Simulation summary

Calculations on a nitrogen-site vacancy adjacent to aluminum substituting for silicon in beta-Si$_3$N$_4$ (charge 0, on the N site with 3 Si at 1.73 Å, atom: Si with 3 N at 1.73 to 1.75 Å, 1.7 Å from the defect) with r²SCAN ΔSCF (remark: such values missed their lab check; the frozen core may make Si's shifts 10 to 20% too large) yield a core-level Si 2p binding-energy shift (relative to the perfect crystal) of -0.07 eV, an initial-state part of the Si 2p shift (relative to the perfect crystal) of 0.52 eV and a final-state (screening) part of the Si 2p shift (relative to the perfect crystal) of -0.59 eV.
Calculations on the gas-phase DEA pathway of RuCl2(NH2) with RuCl2⁻ as the ionic fragment and NH2 as the neutral fragment with ωB97M-V//ωB97X-D3(BJ) (remark: not checked against measurements) yield a thermochemical threshold energy at 0 K of -0.56 eV.
Calculations on an In atom (with a share of the trapped electrons; neighbours O at 2.19, 2.25, 2.25, 2.28 and 2.31 Å; nearest metal Ga at 2.76 Å; 1.67 Å from the defect) at an O vacancy (charge 0; the missing O was bonded to 1 In, 2 Ga and 1 Zn; nearest metals Ga at 1.6 Å, In at 1.7 Å, Ga at 2.5 Å, Zn at 2.6 Å and In at 3.8 Å) in In-Ga-Zn oxide (amorphous, 1:2:1 metal atomic ratio) with r²SCAN ΔSCF (remark: not checked against measurements; a learned potential made the glass) yield a core-level In 3d binding-energy shift (relative to its element's mean in the defect-free film) of -0.35 eV.
Calculations on the reaction C6H4N3* + H2O → benzotriazole + OH* at a full inhibitor layer of benzotriazole (bound by benzotriazole + OH* → C6H4N3* + H2O; 2.1 per nm²) on amorphous SiO$_2$ surface bearing 4.1 OH groups per nm² (cell footprint 1.45 nm²) with optB88-vdW//r²SCAN+rVV10 (remark: r2SCAN+rVV10 missed its lab check on layers' densities and losses; a higher saddle may lie on the way; one patch of a glass that a learned potential made; the slab has a lower form) yield an activation barrier (from the adsorbed state) of 0.73 eV and a transition-state energy (relative to the separated reactants) of 0.04 eV.
With ωB97M-V/SMD//B3LYP-D4, we obtain for the fourth transition state in the aqueous cleavage of the Si-N bond of SiF3-N(SiH3)2 (a cluster model of silicon nitride) by HF with acetic acid (3 further explicit waters, etchant at 1 mol/L, its parts already together, associative path; at this point: H transfer) a Si-N Wiberg bond order (bond to the leaving group) of 0.41, an intrinsic atomic orbital charge on the central Si of 1.96 e and an intrinsic atomic orbital charge on the leaving N of -1.09 e.
With PBE0-D3(BJ)/SMD//B3LYP-D4, we obtain for Si–N bond cleavage in Si(NH$_2$)$_3$-NH$_2$ (silicon nitride cluster model) via acid hydrolysis with aqueous H$_3$O⁺ (3 added explicit waters, c(etchant) = 1 mol/L, along the associative path) (remark: this method missed its lab check; ωB97M-V's Si-N barriers are far below those from measured etch rates) a Gibbs energy barrier at 25 °C (largest rise from the reactants or any minimum reached first) of 39.9 kJ/mol and a log10 of the Eyring rate per bond in s⁻¹ (25 °C, 1 mol/L of etchant) of 5.8.
Calculations on an unsaturated bond on a Ga atom bonded to three N atoms, close to the interface of SiO$_2$ on the polar faces of GaN (0.7 Å into the GaN from interface 1, the Ga face, (0001), of GaN against SiO2, total charge 0, reaction: among the atoms of Ga• + HCl, a step that breaks O-H and forms Ga-Cl) with HSE06 (remark: one path at one site in one model; an end point may not be fully relaxed; the end is hardly a minimum; the products have a lower arrangement; not checked against measurements) yield a reaction energy (final less initial state) of 1.00 eV.
With r²SCAN, we obtain for an O atom (bonded to 3 Ga; 2.95 Å from the defect) at interstitial H (charge -1; as H on metal; nearest metals Ga at 1.5 Å, Ga at 3.0 Å, Ga at 3.1 Å, Ga at 3.1 Å and Ga at 3.2 Å) in am-Ga$_2$O$_3$ (remark: such values missed their lab check; a learned potential made the glass; usually not the lowest form at this charge) a quadrupole coupling C_Q of ¹⁷O of 4.78 MHz and a field-gradient asymmetry η of 0.20.
Calculations on the Al + P system (two neutral atoms in free space) (lowest-lying state found, taken as positive with the positive pole at P) with scalar-relativistic r²SCAN yield a dipole moment (1.5 Å apart) of -2.76 D, a dipole moment (1.6 Å apart) of -3.09 D, a dipole moment (1.8 Å apart) of -3.53 D and a dipole moment (2 Å apart) of -2.23 D.
With r²SCAN, we obtain for an In atom (with a share of the trapped electrons; neighbours O at 2.14, 2.18, 2.19, 2.22 and 2.38 Å; nearest metal Ga at 2.68 Å; 1.9 Å from the defect) at an O vacancy (charge 0; the missing O was bonded to 2 In and 2 Ga; nearest metals Ga at 1.5 Å, In at 1.9 Å, In at 2.3 Å, Ga at 2.5 Å and Ga at 3.4 Å) in non-crystalline In-Ga oxide of metal composition In:Ga = 1:2 (remark: not checked against measurements; a learned potential made the glass; with the core hole its sign may differ) an initial-state In 1s binding-energy shift (relative to its element's mean in the defect-free film) of -0.26 eV and an initial-state In 1s binding-energy shift (relative to the same atom without the defect) of 0.33 eV.
With TASK, we obtain for a Si dangling bond (backed by three Si, a model of the Pb1 centre) near the interface of SiO2 on Si(001) (0.7 Å into the Si from interface 2) (remark: one site in one model; shallow levels aren't counted) a stable charge with the Fermi level at the VBM of Si of 0.00 e and a stable charge with the Fermi level at the CBM of Si of -1 e.
Calculations on a nickel interstitial defect in N5 Ta3 (space group Cmcm) (optimal growth conditions for doping, Ni at 0 eV on a chemical-potential scale where the pure element is 0) with r²SCAN with HSE06 band edges (remark: a lower state may be missing; not checked against measurements) yield a formation energy with Fermi level at valence band top (charge +4) of -2.22 eV, a formation energy with Fermi level at valence band top (charge +3) of -2.21 eV, a formation energy with Fermi level at valence band top (charge +2) of -1.77 eV, a formation energy with Fermi level at valence band top (charge +1) of -0.75 eV, a formation energy with Fermi level at valence band top (charge 0) of 0.99 eV and a formation energy with Fermi level in mid gap of 0.38 eV.
Calculations on the reaction YH2* + F* + H2(g) → YH3* + HF(g) at a top Y atom (originally bonded to 8 F) on (010) YF$_3$ (simulation cell with a 1.66 nm² cross-section parallel to the surface) with ωB97M-V//r²SCAN+rVV10 (remark: not checked against measurements) yield a reaction energy of the ligand's uptake of 2.36 eV.
Calculations on a hydrogen interstitial defect adjacent to scandium substituting for hafnium in monoclinic HfO$_2$ (μ$_{tot}$(q = +1) = 1 μB, μ$_{tot}$(q = 0) = 0 μB) with DD-r²SCAN (remark: the host itself traps this carrier about as well) yield a transition level above valence band (+1/0) of 0.83 eV and a transition level below conduction band (+1/0) of 5.75 eV.
Calculations on RP-phase Ca$_3$Hf$_2$O$_7$ ((001) film at 0% biaxial strain, space group Cmc21, the ideal Ruddlesden-Popper cell's axes a ≤ b) with LDA (remark: not checked against measurements) yield a mean polar displacement of Hf along a of 0.037 Å, a mean polar displacement of Hf along b of 0.037 Å, a mean polar displacement of Hf along c of 0.000 Å and an ionic polarization from formal charges of 13.8 μC/cm².
With RPBE, we obtain for a surface Si vacancy on Si-terminated NbSi$_2$(10$\bar{1}$2) (C40 structure) (bulk-terminated, minimum-surface-energy termination) (remark: the same calculation in r2SCAN missed its lab check on pure metals' adatoms; a lower path may exist; uses lower magnetic states in which it wasn't relaxed; this ideal face wouldn't be stable in equilibrium) a migration barrier (along [010]) of 0.31 eV, an activation energy of diffusion, formation plus migration (along [010], stoichiometric crystal at 300 °C) of 1.01 eV, a migration barrier (across [010]) of 1.21 eV and an activation energy of diffusion, formation plus migration (across [010], stoichiometric crystal at 300 °C) of 1.91 eV.